DFT-HSE06 gives C18H15BrNO3P (space group P-1) a calculated band gap of 4.8 eV.